Simulation summary

compound & space group & case & method & result \\
\hline
Sc2Zr3N4 & No. 12 & - & DFT-r2SCAN & shear modulus μ 131 GPa; Young's modulus of elasticity 322 GPa \\
Hf2AlSi2 & No. 71 & - & DFT-r2SCAN & K0 148 GPa \\
AlSnF5 & No. 71 & (011)-oriented surface & r²SCAN+rVV10 & valence band maximum below the vacuum level 5.89 eV \\
CdSnBiSb & No. 160 & - & r²SCAN+rVV10 & V/N 36.2 Å3/atom \\